Calculated properties

γ-tellurium dioxide, free carriers (electrons) by HSE06 with spin–orbit coupling -> highest power factor over relaxation time (300 K) 8.3 ×10¹⁰ W/(m K² s), highest power factor over relaxation time (600 K) 23 ×10¹⁰ W/(m K² s), highest power factor over relaxation time (900 K) 36 ×10¹⁰ W/(m K² s)
Cu2CdGeSe3S (space group Cm) by r²SCAN -> mean phonon frequency (Cu) 115 cm-1, mean phonon frequency (Cd) 96 cm-1, mean phonon frequency (Ge) 193 cm-1, mean phonon frequency (Se) 156 cm-1, mean phonon frequency (S) 264 cm-1